Ga3PAs2 (No. 186); GFN1-xTB (tight binding); volume 23.5 Å³ per atom
TiRu3Al6 (Amm2); PET-MAD-S 1.6 (machine-learned potential); volume 14.1 Å³ per atom